Relaxed structures from a DFT study of the gas-phase ligand exchange WBr5 + Al(C2H5)3 → W(C2H5)Br4 + Al(C2H5)2Br

They can include metastable forms and fragments. Learned potentials proposed many of the starting structures.

A free molecule (4 Br, 2 C, 5 H and 1 W atoms, doublet), relaxed in ωB97X-D3(BJ):
12
pbc="F F F"
W 0.64 -0.729 -0.68
Br -1.492 -1.663 -1.439
Br 1.166 -2.639 0.711
Br 2.603 0.546 0.041
Br 1.506 -0.846 -2.897
C -0.45 1.014 -0.268
H 0.146 1.93 -0.306
H -1.368 1.109 -0.856
C -0.663 0.468 1.133
H -0.175 -0.539 1.3
H -1.718 0.26 1.354
H -0.195 1.089 1.908

The products' complex (1 Al, 5 Br, 6 C, 15 H and 1 W atoms, doublet), relaxed in ωB97X-D3(BJ):
28
pbc="F F F"
W -1.215 -0.887 2.241
Br 1.362 -0.542 1.877
Br -1.506 0.777 0.156
Br -0.717 -2.204 4.192
Br -1.207 1.258 3.387
Br -3.576 -1.3 2.25
Al 0.893 0.698 -0.194
C 1.628 2.489 -0.003
H 2.731 2.4 -0.046
H 1.353 3.06 -0.91
C 1.208 3.261 1.254
H 1.494 2.724 2.173
H 1.666 4.264 1.304
H 0.115 3.396 1.297
C 1.245 -0.485 -1.706
H 2.341 -0.529 -1.85
H 0.937 -1.523 -1.499
C 0.57 0.018 -2.993
H 0.891 1.043 -3.246
H -0.528 0.046 -2.89
H 0.798 -0.615 -3.867
C -1.016 -2.239 0.634
H 0.041 -2.352 0.363
H -1.233 -3.039 1.388
C -1.905 -2.397 -0.587
H -1.638 -1.656 -1.353
H -1.765 -3.398 -1.029
H -2.968 -2.269 -0.342

The reactants' complex (1 Al, 5 Br, 6 C, 15 H and 1 W atoms, doublet), relaxed in ωB97X-D3(BJ):
28
pbc="F F F"
W 2.865 2.087 -0.04
Br 1.238 0.671 -1.292
Br 4.075 0.22 0.692
Br 3.442 3.016 -2.153
Br 1.036 2.978 1.17
Br 4.343 3.672 1.041
Al -0.57 -0.427 0.382
C -1.895 1.028 0.543
H -2.854 0.505 0.735
H -1.714 1.623 1.456
C -2.077 1.961 -0.664
H -2.913 2.671 -0.534
H -2.275 1.396 -1.59
H -1.172 2.562 -0.853
C 0.646 -0.858 1.877
H 0.039 -1.027 2.787
H 1.282 0.008 2.135
C 1.511 -2.095 1.598
H 2.071 -1.997 0.652
H 2.248 -2.304 2.394
H 0.889 -2.998 1.486
C -0.972 -1.901 -0.864
H -0.035 -2.416 -1.144
H -1.546 -2.658 -0.294
C -1.757 -1.513 -2.126
H -1.976 -2.375 -2.781
H -2.723 -1.047 -1.872
H -1.206 -0.779 -2.739
